Calculated properties

We ran r²SCAN+rVV10 on ordered Hg$_{0.5}$Cd$_{0.5}$Te in Pmn2$_{1}$, #31 (300 K) and found that its third-order force as a percentage of the second-order force for classical thermal displacements is 27, its % of heat-carrying phonon scattering from 4ph processes is 42 and its wave-like tunneling share of κ$_{L}$ in percent is 12.
When Ag1 Ba2 O6 Pt1 in I4/m, #87 (300 K) is calculated with r²SCAN, the median mean free path of heat-carrying phonons is 11 nm, the median group speed of heat-conducting phonon modes is 2.0 km s⁻¹ and the median phonon scattering time for heat-carrying modes is 5.1 ps.